Computed values

PdTl$_2$Cl$_3$Br [Amm2, No. 38], tellurium-on-bromine substitution, 1/4 substitution | mBEEF (remark: doubtful: it includes the strain energy of another functional's geometry) | ΔE$_{sub}$ 1.86 eV
CuAu-type PtNi, cadmium-on-platinum substitution, Cd doping level: 12.5% | PBEsol+DMFT | highest long-lived on-site d-electron moment in the paramagnetic (PM) phase 0.325 Bohr magnetons | maximum instantaneous local moment of a d shell 1.049 Bohr magnetons
Ta$_3$C$_2$ [R$\bar{3}$m, No. 166], zirconium-on-tantalum substitution (6-fold site), 1/21 substitution | r²SCAN+D3(BJ)-ATM | density of states within about 0.4 eV of the Fermi energy 0.298 states/eV per atom
GeBi2Se4 [R-3m] | r²SCAN+rVV10 | harmonic mean of the directional hole effective masses 0.268 m_0